First-principles data

gaseous ZrCp(NH2)2 (name: diamido(cyclopentadienyl)zirconium) was studied in PBE0-D3(BJ)//ωB97X-D3(BJ) (remark: not checked against measurements), where its IE_v equals 5.65 eV and its adiabatic IP equals 5.57 eV.
Within PBE0-D3(BJ)//ωB97X-D3(BJ), gaseous HBr (name: hydrogen bromide) is found to have an IE_v of 11.52 eV.
gaseous C2HF5 (name: pentafluoroethane) was studied in B2GP-PLYP-D3(BJ)//ωB97X-D3(BJ), where its IE_v equals 13.48 eV and its adiabatic IP equals 11.99 eV.
Within r2SCAN-D4//ωB97X-D3(BJ), gaseous HfCp2Br2 (name: dibromobis(cyclopentadienyl)hafnium) (remark: not checked against measurements) is found to have an IE_v of 8.02 eV, an adiabatic IP of 7.89 eV, a VEA of 0.43 eV, an EA_adiab of 0.86 eV and a vertical electron detachment energy of the anion of 1.10 eV.